dissociation of adsorbed SiHOH into adsorbed SiOH and H on Ru(0001)
functional: rev-vdW-DF2
remark: not checked against measurements; a bond is so stretched that an adsorbate may be little more than its pieces
reaction energy for separately adsorbed reactants and products: -0.17 eV